DFT results

compound, symmetry, functional, density of states N(E) averaged over approximately EF ± 0.4 eV [states/eV per atom]
GaZnMgAuCa, "C2, no. 5", WC, 0.456